Mg2ZnO3 in I4/mmm / r2SCAN (remark: or more) / hole effective mass in the heaviest direction 50 m₀